Simulation summary

Formula, Space group, Method, Result, measured
Ca5InSi2, I4/mcm, r²SCAN, net magnetization 0.0 μB/atom, -
YHgTe2, P-1, r²SCAN+rVV10, average net Bader charge per Y atom 1.86 e; average net Bader charge per Hg atom 0.17 e; average net Bader charge per Te atom -1.01 e, -
Ca2Mn2Si3O12, I41/acd, r²SCAN+U, enthalpy of formation -2.8 eV atom⁻¹, -
CdAs2, #92, r²SCAN+rVV10, electron effective mass 0.16 m0, CdAs2 (I4122): electron mass 0.2 m_e